Task: estimate the rev-vdW-DF2 result for Al6TeSe2S3 (P3m1).
Answer: electron effective mass m* 0.51 m₀

Q: What does CHGNet 0.3.0 (machine-learned potential) give for SrPt4O8 (R-3m) (remark: without LO-TO splitting)?
A: The highest optical phonon frequency at Γ is 526 cm-1.

Q: What does DFT-r2SCAN give for NiVSb (P63/mmc) (remark: doubtful)?
A: The elastic-constant Debye temperature T_D is 349.8 K.

Task: estimate the DFT-HSE06 result for Cd2Sn2S3Te (P4mm).
Answer: density of electronic states g(E) within roughly 0.2 eV on either side of the Fermi level 0.042 states/eV per atom